Computed values

| Crystal | Case | Method | Remark | Huang-Rhys parameter for charge state -2, from the relaxed geometry of charge state -3 | Effective phonon energy at charge -2, -2/-3 configuration coordinate [meV] | Huang-Rhys parameter for charge state -3, from the relaxed geometry of charge state -2 | Effective phonon energy at charge -3, -2/-3 configuration coordinate [meV] | Emission linewidth at 0 K for electron capture by the -2 charge state [eV] | Emission FWHM at 0 K for hole capture in charge state -3 [eV] |
|---|---|---|---|---|---|---|---|---|---|
| alpha-quartz SiO₂ | defect pair of a Si vacancy and a P-for-Si substitution (V_Si–P_Si), total magnetic moment 1 μB for q = -2 and 0 μB for q = -3, metastable configuration at q = -3 | HISS | one charge is never the lowest (negative U); an unsure charge correction; one vibration describes it poorly; such values missed their lab check | 60 | 21 | 84 | 20 | 0.64 | 0.50 |